First-principles data

## amorphous Ga2O3, Ga atom (bonded to 4 O; 3.34 Å from the defect) at an O vacancy (charge 0; the missing O was bonded to 3 Ga; nearest metals Ga at 1.4 Å, Ga at 1.8 Å, Ga at 2.2 Å, Ga at 2.8 Å and Ga at 3.0 Å)
LAK on r2SCAN geometries results
remark: such values missed their lab check; a learned potential made the glass; the sign means little, as η is near 1
⁷¹Ga QCC (C_Q): 17.4 MHz

## La substituting for Hf in a stack of amorphous HfO2 sandwiched between TiN(001) electrodes, 2.5 Å from the electrode's outer plane at interface 1, at a site bonded to 1 N + 5 O, 8.6×10¹³ per cm²
HSE06 results
remark: one site in one model
Bader charge transfer from defect to electrode, in electrons gained by the electrode: -0.42
Bader charge on La: 2.09 e

## α-cristobalite SiO2(101) with 4.9 single Si-OH groups per nm², reaction O-H* + V(NMe2)4 → O-V(NMe2)3* + HNMe2 (first ligand exchange), 1.63 nm² cell
r2SCAN+rVV10 results
remark: this method missed its lab check on barriers; a lower path may exist
Ea (relative to the adsorbed state): 0.10 eV
saddle-point energy relative to the separated reactants: -0.88 eV
barrier for the back reaction of the adsorbed products: 0.42 eV
overall energy barrier including desorption (largest rise from any state to a later one): 0.30 eV

## the reaction TiF4(g) + Si3H8(g) → TiSi2(s) + SiF4(g) + 4 H2(g)
r2SCAN+rVV10//rev-vdW-DF2 results
remark: this method missed its lab check, putting depositions too far uphill
ΔE_elec of reaction: -1.81 eV
reaction Gibbs energy at 200 °C with all gaseous species at partial pressures of 1 bar: -3.11 eV
reaction Gibbs energy at 300 °C with all gaseous species at partial pressures of 1 bar: -3.35 eV
reaction Gibbs energy at 400 °C with all gaseous species at partial pressures of 1 bar: -3.60 eV

## rutile GeO2 in P42/mnm, As on Ge's site next to Si on Ge's site, charge -1, atom: As with 6 O at 2.02 to 2.05 Å, part of the defect
r²SCAN results
ground-state Bader charge of As: 1.91 e

## bond cleavage in CH3CH2I* to yield CH2CH2I* and H* on Ir(111) with an acetylacetonate adlayer of 3.1 ligands nm⁻², 1.61 nm² cell, acac: acetylacetonate
RPBE//rev-vdW-DF2 results
remark: the layer has a lower arrangement that the search missed; the barrier may be too high, as the path starts above the reactants' lowest state; the layer rearranges into a higher form than its reference, and a lower one may exist; the search may have missed a lower arrangement of the layer; it binds differently on the clean surface; the clean surface's cell may differ in width
ΔΔE_TS (covered − clean, each vs. gas phase): 2.41 eV

## AlHI2 adsorbed on the Al/Cu-terminated (001) surface of η2-CuAl, indexed with b < c < a
detailed balance with unit sticking on r2SCAN+rVV10//rev-vdW-DF2 results
remark: the same calculation in rev-vdW-DF2 missed its lab check on binding energies
log10 k_des(200 °C) in s⁻¹: -7.8
log10 k_des(300 °C) in s⁻¹: -3.5
log10 k_des(400 °C) in s⁻¹: -0.4

## formation of RuCl2(CO)2* and CO* from RuCl2(CO)3* on ruthenium (0001) precovered with CH3 at an areal density of 3.9 × 10¹⁴ cm⁻², 1.02 nm² cell
optB88-vdW//rev-vdW-DF2 results
remark: the same calculation in rev-vdW-DF2 missed its lab check on clean surfaces' barriers; it may split as it lands
intrinsic activation energy of the surface step, from the adsorbed reactant: 0.31 eV